First-principles data

| Crystal | Symmetry | Case | Functional | Remark | Orbital magnetoresistance with the field perpendicular to the current (three-axis average, field × mean free path = 100 T nm) [%] | Orbital magnetoresistance with the field perpendicular to the current (three-axis average, field × mean free path = 1000 T nm) [%] | Longitudinal orbital MR ratio [ρ(B) − ρ(0)]/ρ(0) at Bℓ = 100 T nm, three-axis mean [%] | Longitudinal orbital MR ratio [ρ(B) − ρ(0)]/ρ(0) at Bℓ = 1000 T nm, three-axis mean [%] |
|---|---|---|---|---|---|---|---|---|
| TlCu6S4 | I4/mmm | r2SCAN structure | PBEsol + Boltzmann transport with a constant mean free path | not checked against measurements | 3.0 | 98 | 0.95 | 23 |
| ε-Au3In | - | r2SCAN structure, axes a < c < b | PBEsol + Boltzmann transport with a constant mean free path | not checked against measurements | 2.7 | 50 | 1.3 | 21 |
| Ba2Nb5O9 | P4/mmm | r2SCAN structure | r2SCAN + Boltzmann transport with a constant mean free path | not checked against measurements | 0.73 | 50 | 0.052 | 0.55 |
| cubic ZrCu2Zn | Fm-3m | r2SCAN structure | PBEsol + Boltzmann transport with a constant mean free path | not checked against measurements | 1.0 | 47 | 0.27 | 6.2 |
| hexagonal Li5Ni3N3 | P-62m | r2SCAN structure | LAK + Boltzmann transport with a constant mean free path | not checked against measurements | 1.4 | 70 | 0.96 | 36 |
| hexagonal YPdIn | P-62m | r2SCAN structure | HSE06 + Boltzmann transport with a constant mean free path | not checked against measurements | 3.0 | 59 | 1.3 | 19 |
| La7Pd3 | P63mc | r2SCAN structure | r2SCAN + Boltzmann transport with a constant mean free path | not checked against measurements | 5.0 | 130 | 2.3 | 39 |
| monoclinic Bi4I | C2/m | r2SCAN structure, axes b < c < a | r2SCAN + Boltzmann transport with a constant mean free path | not checked against measurements; without dispersion, so weakly bound layers or chains may lie too far apart | 4.8 | 100 | 3.2 | 57 |